AgAlSi3O8 (P-1), at 300 K | r2SCAN | phonon thermal conductivity along the a axis 1.9 W/(m·K)
B6Ba2O12Pb (R-3c, #167), 300 K | r2SCAN | lattice contribution to the thermal conductivity 1.4 W/(m·K) | lattice thermal conductivity without isotope scattering 1.4 W/(m·K) | lattice thermal conductivity at a grain size of 100 nm 1.1 W/(m·K) | thermal diffusivity due to phonons 0.73 mm²/s | heat-capacity-weighted anharmonic linewidth (% of frequency) 3.5
BaGaHSn (P3m1, #156), 600 K | r2SCAN | lattice contribution to the thermal conductivity 3.0 W/(m·K) | lattice thermal conductivity at a grain size of 100 nm 2.5 W/(m·K) | thermal diffusivity due to phonons 1.9 mm²/s | heat-capacity-weighted anharmonic linewidth (% of frequency) 4.1
Li2Sn(OH)6·2H2O (P2_1/c, #14), 300 K | r²SCAN+rVV10 | lattice contribution to the thermal conductivity 6.7 W/(m·K) | lattice thermal conductivity without isotope scattering 6.8 W/(m·K) | thermal diffusivity due to phonons 2.6 mm²/s | heat-capacity-weighted anharmonic linewidth (% of frequency) 1.9
kieserite-type MgSeO4·H2O (C2/c), at 300 K | r2SCAN | lattice contribution to the thermal conductivity 4.5 W/(m·K) | lattice thermal conductivity without isotope scattering 4.5 W/(m·K) | lattice thermal conductivity at a grain size of 100 nm 3.6 W/(m·K) | thermal diffusivity due to phonons 1.9 mm²/s | heat-capacity-weighted anharmonic linewidth (% of frequency) 2.1
Li2CuP2O7 (C2/c), at 300 K | r2SCAN | lattice contribution to the thermal conductivity 4.2 W/(m·K) | lattice thermal conductivity without isotope scattering 4.2 W/(m·K) | lattice thermal conductivity at a grain size of 100 nm 3.0 W/(m·K) | thermal diffusivity due to phonons 1.9 mm²/s | heat-capacity-weighted anharmonic linewidth (% of frequency) 1.8
CaAgVO4 (Pnma), at 300 K | r2SCAN | phonon thermal conductivity along the a axis 2.6 W/(m·K) | phonon thermal conductivity along b 1.7 W/(m·K) | c-axis phonon thermal conductivity k_ph 1.6 W/(m·K)
Ge2O7ScY (C2, #5), 300 K | r2SCAN | lattice contribution to the thermal conductivity 3.1 W/(m·K) | lattice thermal conductivity without isotope scattering 3.2 W/(m·K) | lattice thermal conductivity at a grain size of 100 nm 2.6 W/(m·K) | thermal diffusivity due to phonons 1.3 mm²/s | heat-capacity-weighted anharmonic linewidth (% of frequency) 3.0
chromium carbodiimide (R-3c, #167), 600 K | r2SCAN | phonon thermal conductivity along the a axis 11 W/(m·K) | phonon thermal conductivity along b 11 W/(m·K) | c-axis phonon thermal conductivity k_ph 13 W/(m·K)
Pd(NO3)2 (P21/c), at 300 K | r²SCAN+rVV10 | lattice contribution to the thermal conductivity 3.2 W/(m·K) | lattice thermal conductivity without isotope scattering 3.2 W/(m·K) | lattice thermal conductivity at a grain size of 100 nm 2.6 W/(m·K) | thermal diffusivity due to phonons 1.5 mm²/s | heat-capacity-weighted anharmonic linewidth (% of frequency) 1.8
CaMnO12P3Ti (Cc, #9), 300 K | r²SCAN+U | phonon thermal conductivity along the a axis 1.7 W/(m·K) | phonon thermal conductivity along b 1.6 W/(m·K) | c-axis phonon thermal conductivity k_ph 1.6 W/(m·K)
Mo3O14P2Sr (P2_1/m, #11), 600 K | r²SCAN+U | lattice contribution to the thermal conductivity 1.3 W/(m·K) | lattice thermal conductivity without isotope scattering 1.3 W/(m·K) | thermal diffusivity due to phonons 0.48 mm²/s | heat-capacity-weighted anharmonic linewidth (% of frequency) 4.5